{"formula": "the gas-phase reaction InCl2(NEtMe) → InCl2(NHMe) + C2H4", "xc": "transition-state theory on r2SCAN-D4//ωB97M-V", "remark": "not checked against measurements", "log10 of the high-pressure-limit rate constant in s⁻¹ at 200 °C": -13.5, "log10 of the high-pressure-limit rate constant in s⁻¹ at 300 °C": -8.8, "log10 of the high-pressure-limit rate constant in s⁻¹ at 400 °C": -5.5}
{"formula": "amorphous InGaZnO4 (cooled at 3 K/ps)", "case": "O atom (bonded to 3 Ga; 2.72 Å from the defect) at interstitial H (charge +1; as a hydroxyl; nearest metals In at 2.3 Å, Zn at 2.4 Å, Zn at 2.4 Å, Ga at 2.7 Å and In at 2.8 Å)", "xc": "r2SCAN", "remark": "not checked against measurements; a learned potential made the glass; includes a lasting rearrangement of the glass; without the cell's charged background, about 0.2 eV higher per unit of positive charge; with the core hole its sign may differ", "O 1s BE shift (initial state only) vs. mean O BE of the defect-free film [eV]": 0.04, "ΔE_B(O 1s, initial state) with respect to the same site in the defect-free cell [eV]": -0.17}
{"formula": "HCl(a) → Cl(a) + H(a) step on a tetragonal MoSi2(112) slab with Si termination and a pre-existing O adlayer of 14.5 atoms per nm²", "case": "1.24 nm² cell", "xc": "harmonic transition-state theory on rev-vdW-DF2", "remark": "this method missed its lab check on clean surfaces' barriers; the layer has a lower arrangement that the search missed; the surface itself rearranges; the layer rearranges into a higher form than its reference, and a lower one may exist; may include a further rebuilding of the surface", "log10 of the reactive sticking coefficient at 300 °C, neglecting site blocking by the layer": -5.2}
{"formula": "In in place of one W atom 3.1 Å below the Si-terminated tetragonal WSi2(112) surface", "xc": "rev-vdW-DF2", "remark": "metastable, as a structure with a displaced host atom lies lower", "In height above the topmost atoms of the clean surface [angstrom]": -2.77, "off-site displacement of In [angstrom]": 0.38, "shortest In–Si distance [angstrom]": 2.73, "shortest In–W distance [angstrom]": 2.99, "atoms-in-molecules (AIM) charge of indium [e]": 0.43, "maximum relaxation distance of any host atom [angstrom]": 1.07}
{"formula": "interstitial H at the coincidence interface of Al-terminated θ-CuAl2(001) with TiN(001)", "case": "one solute atom per 0.72 nm², matched at 1:4 surface cells, rotated by 0°, TiN strained by 0.3% and 0.3%", "xc": "PBEsol", "remark": "the same calculation in r2SCAN missed its lab check; an idealized interface, with no sites tried inside the TiN", "Rice-Wang ΔW_sep per solute, solute retained on the cleaved CuAl2 surface (< 0 embrittling) [eV]": 0.18}
{"formula": "reaction Ni(iPr-amd)* → Ni* + iPr-amd* on Si-terminated NiSi2(111)", "case": "iPr-amd: N,N'-diisopropylacetamidinate", "xc": "r2SCAN+rVV10//rev-vdW-DF2", "remark": "the same calculation in rev-vdW-DF2 missed its lab check; the surface itself rearranges; the barrier may be too low, as DFT didn't follow the whole path", "forward activation barrier from the adsorbed reactant [eV]": 1.69}
{"formula": "amorphous oxide with a metal composition of In:Ga:Zn = 1:1:2", "case": "Zn atom (bonded to 4 O; 2.96 Å from the defect) at interstitial H (charge -1; as a hydroxyl; nearest metals Ga at 2.4 Å, In at 2.7 Å, In at 2.8 Å, Zn at 3.0 Å and In at 3.0 Å)", "xc": "r2SCAN", "remark": "not checked against measurements; a learned potential made the glass; it may ionize in a larger cell; metals trap two of the electrons, and in HSE06 such forms are almost never as stable as charge +1; includes a lasting rearrangement of the glass; without the cell's charged background, about 0.2 eV higher per unit of positive charge; with the core hole its sign may differ", "Zn 1s BE shift (initial state only) vs. mean Zn BE of the defect-free film [eV]": 0.06, "ΔE_B(Zn 1s, initial state) with respect to the same site in the defect-free cell [eV]": 0.42}
{"formula": "GaMe3 adsorbed on Si(100)-(2×1), with one H on each dimer atom", "case": "coverage 0.85 per nm², intact", "xc": "rev-vdW-DF2//r2SCAN+rVV10", "remark": "not checked against measurements; at best metastable, as a reacted form is lower in r2SCAN+rVV10", "E_slab+ads − E_slab − E_ads,free [eV]": -0.43}
{"formula": "monoclinic HfO2", "case": "tantalum interstitial (Ta_i), charge 0, spin 1/2, about C1 symmetry, nucleus: Ta with 6 O at 2.07 to 2.35 Å and 3 Hf at 2.60 to 2.83 Å, part of the defect and with the most spin", "xc": "DD-PBE0 on HSE06 geometries", "remark": "transition-metal guests' couplings missed their lab check; much of the isotropic part may be the PAW potential's error; the PAW potential made test molecules' isotropic parts too large; the orbital term is left out, and may be large; the isotropic part lacks core polarization", "A_iso(¹⁸¹Ta) [MHz]": 193}
{"formula": "rearrangement of Hf(NH)Cl* into Hf(HCl)N* on the Hf/N termination of HfN(100)", "xc": "harmonic transition-state theory on rev-vdW-DF2", "remark": "this method missed its lab check on barriers; the program warned about an electronic state; probably too high; no saddle, and the path may rise further; a reactant or product has no intact minimum", "log₁₀ of the forward rate constant k_f (s⁻¹) at 200 °C": -19.5, "log₁₀ of the forward rate constant k_f (s⁻¹) at 300 °C": -13.5, "log₁₀ of the forward rate constant k_f (s⁻¹) at 400 °C": -9.3}
{"formula": "cobalt at a Σ = 7 (111) twist boundary in an fcc copper bicrystal", "case": "one solute atom per 1.16 nm²", "xc": "RPBE", "remark": "only its sign in r2SCAN was checked against measurements", "Rice-Wang strengthening energy per solute atom (positive = strengthening, negative = embrittling), solute in its most stable site on either fracture surface [eV]": 0.01}
{"formula": "Si3H8_ad + Cl_ad → SiH3SiH2SiH2_ad + HCl_ad on TiSi(210) (Si-terminated, b < c < a)", "xc": "harmonic transition-state theory on rev-vdW-DF2", "remark": "this method missed its lab check on barriers; an adsorbate has partly split; a lower path, on which other bonds change too, may exist", "log10 of the forward rate constant in site⁻¹ s⁻¹ at 200 °C and unit coverages": -1.9, "log10 of the forward rate constant in site⁻¹ s⁻¹ at 300 °C and unit coverages": 0.7, "log10 of the forward rate constant in site⁻¹ s⁻¹ at 400 °C and unit coverages": 2.6, "log10 k_b (s⁻¹ per site, unit coverages) at 300 °C": 8.2}
{"formula": "amorphous oxide with a metal composition of In:Ga:Zn = 4:2:3", "case": "O atom (bonded to 1 In, 1 Ga and 1 Zn; 2.62 Å from the defect) at an O vacancy (charge +2; the missing O was bonded to 3 In; nearest metals In at 2.3 Å, In at 2.4 Å, In at 2.7 Å, Ga at 3.0 Å and Zn at 3.1 Å)", "xc": "HSE06 on r2SCAN geometries", "remark": "such values missed their lab check; a learned potential made the glass; includes a lasting rearrangement of the glass", "nuclear quadrupole coupling constant C_Q of ¹⁷O [MHz]": 5.95}
{"formula": "H-covered diamond(111)", "case": "reaction CH3(g) + H* → CH4(g) (abstraction by a radical) at a surface C atom, 0.88 nm² cell", "xc": "RPBE//r2SCAN+rVV10", "remark": "r2SCAN+rVV10 missed its lab check on barriers", "E_a from the adsorbed state [eV]": 0.43, "transition state energy with respect to the isolated reactants [eV]": 0.48, "barrier for the back reaction of the adsorbed products [eV]": 0.86, "overall reaction barrier, maximum energy rise from any state to a subsequent state, including product desorption [eV]": 0.48}
{"formula": "amorphous SiO2 with a surface OH concentration of 4.1 per nm²", "case": "reaction O-H* + SiHCl3 → O-SiHCl2* + HCl (first ligand exchange), 1.45 nm² cell", "xc": "RPBE//r2SCAN+rVV10", "remark": "not checked against measurements; one patch of a glass that a learned potential made", "precursor-state adsorption energy before reaction (negative = bound) [eV]": 0.32, "energy of reaction between isolated reactants and isolated products [eV]": 0.03, "energy of the separated products relative to the separated reactants, at the best site found [eV]": -0.04, "reaction energy to the adsorbed product state, referenced to the separated reactants, before desorption [eV]": 0.08, "desorption energy of the gas-phase product [eV]": -0.05}
{"formula": "formation of SiH3* and HCl* from SiH4* and Cl* on the Si-terminated (011) facet of PtSi (unit cell with b < a < c)", "xc": "optB88-vdW//rev-vdW-DF2", "remark": "not checked against measurements", "reaction energy at infinite separation of the adsorbed species [eV]": 0.67}
{"formula": "Ge(100)-(2×1), with one Cl on each dimer atom", "case": "etch step (*Ge)GeCl3 + Cl(g) → *Ge• + GeCl4(g) (Cl• breaking the last Ge-Ge back bond; once the site has reacted with 2 Cl2), 1.28 nm² cell", "xc": "RPBE//r2SCAN+rVV10", "remark": "not checked against measurements; includes the strain of a crowded layer", "desorption energy of the volatile product [eV]": -0.21}
{"formula": "β-Ga2O3 (C2/m) with substitutional H_O at a concentration of 1.6×10²¹ cm⁻³ (2.78% of O sites)", "case": "periodic array of neutral dopants, site beside 3 Ga (1 of them tetrahedral), at the undoped r2SCAN lattice, site symmetry m, no spin-orbit coupling", "xc": "HSE06 on r2SCAN geometries", "remark": "not checked against measurements; another form is close in energy, and other methods may prefer it", "ΔE on doping of the lowest split VBM level [eV]": -0.081, "spectral weight w of the lowest-lying state split from the VB edge [%]": 31, "energy of the second-lowest VBM-derived level in the doped crystal relative to the undoped VBM [eV]": -0.024, "spectral weight of the second-lowest sublevel of the split valence band edge [%]": 57}
{"formula": "wurtzite AlN with Gd on 8.33% of the cation sites", "case": "(0001) film at -2% biaxial strain, one quasi-random Al44Gd4N48 cell", "xc": "PBEsol", "remark": "the same calculation in r2SCAN+rVV10 missed its lab check", "electromechanical coupling coefficient k_t² [%]": 4.8}
{"formula": "the reaction COH* → OH* + C* on Rh(111) precovered with 6.0 O per nm²", "case": "1.01 nm² cell", "xc": "optB88-vdW//rev-vdW-DF2", "remark": "not checked against measurements", "reaction energy at infinite separation of the adsorbed species [eV]": 1.14}
{"formula": "alpha-quartz GeO2", "sg": "P3_121", "case": "arsenic substitutional on oxygen (As_O)", "xc": "HSE06", "remark": "not checked against measurements", "free-to-bound emission linewidth at 300 K (hole capture in charge state -1) [eV]": 0.67}
{"formula": "amorphous Al2O3 with a surface OH density of 7.2 nm⁻²", "case": "F atom (bonded to Ti; one of 3 alike) of intact adsorbed TiF4, coverage 0.90 per nm²", "xc": "PBEsol ΔSCF on r2SCAN+rVV10 geometries", "remark": "its lab check passed, but had no case like this; one small patch, and a learned potential made the glass; the surface is metastable, as it has a lower form; partly dissociated, with a bond stretched by over 18%; a bond of the surface opens", "F 1s binding energy (referenced to the vacuum level of the adsorbate-free surface, calibrated to one measured line) [eV]": 689.19}
{"formula": "InGaZnO4 (R3m) with Zr on 11.1% of the In sites (1.4×10²¹ cm⁻³)", "case": "crystal with Ga and Zn in separate layers, periodic array of neutral dopants, at the undoped r2SCAN lattice, no spin-orbit coupling", "xc": "LAK on r2SCAN geometries", "remark": "not checked against measurements", "Fermi level position with respect to the conduction band edge (E_F − E_c) [eV]": 1.249}
{"formula": "CoSi", "sg": "P213", "case": "free-standing 0.76 nm thick (111) film, 12 atomic layers, unlike faces with the top one Co-terminated and cut 0.71 Å above the next Si layer", "xc": "PBEsol on rescaled r2SCAN geometries", "remark": "not checked against measurements", "energy per atom relative to the bulk crystal at 0 K [eV/atom]": 0.465, "excess energy normalized by the nominal surface area at 0 K [J m⁻²]": 2.68}
{"formula": "HfCp2Cl2 adsorbed on bare Ru(0001)", "case": "coverage 0.99 per nm², intact", "xc": "r2SCAN+rVV10", "remark": "at best metastable, as a reacted form is lower in r2SCAN+rVV10", "largest change in C-H bond length on adsorption [angstrom]": 0.055}
{"formula": "gas-phase dissociative electron attachment e⁻ + AsH(NMe2) → AsH + NMe2⁻", "xc": "ωB97M-V//ωB97X-D3(BJ)", "remark": "not checked against measurements", "reaction threshold energy from thermochemistry at 0 K [eV]": 1.88}
{"formula": "(0001) face of beta-Si3N4 bearing 6.0 chlorine atoms and 6.0 NH groups per square nanometer", "case": "etch step (*N)2(*NH)SiCl + HCl(g) → (*N)2SiCl2···*NH2 (HCl adding across the Si-N back bond (to *NH)), 1.50 nm² cell", "xc": "r2SCAN+rVV10", "remark": "so low a frequency is only rough", "lower bound on the imaginary frequency of the transition state [cm⁻¹]": 110}
{"formula": "TiAl2", "sg": "Cmmm", "case": "Al lattice sites left vacant at random, 6.2 per 100 lattice sites, or 9% of the Al sites", "xc": "PBEsol", "root mean square deviation (RMSD) of atomic positions from the lattice sites [angstrom]": 0.06, "largest principal strain against the perfect crystal at equal volume (in any cell, uncertain by up to 2 points) [%]": 0.7}
{"formula": "OH-terminated amorphous Ta2O5 (4.7 OH nm⁻²)", "case": "reaction [C2H5O]* + MoO2Cl2 → Cl* + [C2H5O]MoO2Cl at a full inhibitor layer of ethanol (bound by EtOH + OH* → C2H5O* + H2O; 4.7 per nm²), 1.27 nm² cell", "xc": "HSE06-D3(BJ)//r2SCAN+rVV10", "remark": "not checked against measurements; one patch of a glass that a learned potential made; the slab has a lower form", "ΔE, separated reactants → separated products [eV]": 0.15}
{"formula": "reaction Ti(N(CH3)2)(NH3)* → Ti(N(CH3)2)(NH2)* + H* on N/Ti-terminated TiN(100)", "xc": "harmonic transition-state theory on rev-vdW-DF2", "remark": "this method missed its lab check on barriers; the barrier may be too low, as DFT didn't follow the whole path", "log₁₀ of the forward rate constant k_f (s⁻¹) at 200 °C": 10.1, "log₁₀ of the forward rate constant k_f (s⁻¹) at 300 °C": 10.6, "log₁₀ of the forward rate constant k_f (s⁻¹) at 400 °C": 10.9, "log10 k_b (s⁻¹ per site, unit coverages) at 300 °C": 3.5}
{"formula": "C2/m β-Ga2O3 as a free-standing (-201) film of 8 cation layers", "case": "indexed on a 12.2 × 3.0 × 5.8 Å cell, bare", "xc": "r2SCAN+rVV10", "remark": "not checked against measurements", "effective coordination number (ECN) in cation layer 1 from the surface, top and bottom averaged": 4.6, "effective coordination number (ECN) in cation layer 2 from the surface, top and bottom averaged": 4.7, "effective coordination number (ECN) in cation layer 3 from the surface, top and bottom averaged": 4.9, "effective coordination number (ECN) in cation layer 4 from the surface, top and bottom averaged": 4.9}
{"formula": "gaseous WCl5(NEtMe)⁻", "case": "doublet, anion of: pentachloro(ethylmethylamido)tungsten", "xc": "ωB97X-D3(BJ)", "ZPE correction [eV]": 3.218}